r²SCAN run on rhombohedral Rh-Bi compound Rh3Bi2 (space group R-3m, rhombohedral) finished: formation energy = -0.1 eV/atom
r2SCAN, an upper bound run on orthorhombic cadmium zinc oxide CdZnO2 (space group Pmc2_1, orthorhombic) finished: depth of the polar well = 24.0 meV per atom, barrier to reversing the polarisation = 24.0 meV per atom
Boltzmann equation in PET-MAD, on a structure that the potential relaxed and DFT didn't run on orthorhombic tin ruthenium selenide SnRuSe (space group Pmn2_1, orthorhombic), temperature: 300 finished: mean lattice thermal conductivity at 300 K by the Boltzmann equation in a learned potential = 11.65 W/(m K), lattice thermal conductivity in its best direction at 300 K by the Boltzmann equation in a learned potential = 12.10 W/(m K), lattice thermal conductivity in its worst direction at 300 K by the Boltzmann equation in a learned potential = 11.00 W/(m K), ratio of the best direction's lattice thermal conductivity to the worst's at 300 K by the Boltzmann equation in a learned potential = 1.10, mean lattice thermal conductivity with one isotope of each element at 300 K by the Boltzmann equation in a learned potential = 12.42 W/(m K), mean width of the phonons, as a share of their frequency, at 300 K by the Boltzmann equation in a learned potential = 0.53 %
r²SCAN run on Sr9O7 (space group P-6m2), spin-orbit: if heavy finished: phonon-limited resistivity at 300 K along the best direction = 45.47 μΩ cm, ratio of the highest to the lowest resistivity by direction = 51.38, phonon-limited resistivity at 77 K by Ziman's formula in r2SCAN, with any correction for spin-orbit coupling = 10.02 μΩ cm, rise of the phonon-limited resistivity with temperature at 300 K in r2SCAN, with any correction for spin-orbit coupling = 0.375 % per K, Drude lifetime of the electrons at 300 K in r2SCAN, with any correction for spin-orbit coupling = 31.6 fs, plasma energy in r2SCAN, with any correction for spin-orbit coupling = 1.51 eV
r2SCAN+rVV10 run on Na2InGaSn4 (space group P21), (130) surface (remark: may be polar) finished: surface energy = 0.7 J/m2
r²SCAN run on cubic Dy-Mg compound DyMg (space group Pm-3m, cubic) (remark: 4f moments left out) finished: magnetic moment = 0.0 μB/atom
PBEsol, with HSE06's band energies run on tetragonal silver magnesium aluminum telluride AgMg2AlTe4 (space group I-42m, tetragonal), carriers: holes finished: acoustic phonons' share of the holes' resistance, to the nearest 5% = 5 %, holes' density-of-states mass on HSE06's bands = 0.79 mₑ
r²SCAN run on K4HgGa12Sb4P6 (space group I-43m), (321) surface (remark: perhaps lowered by a distortion) finished: surface energy = 0.7 J/m2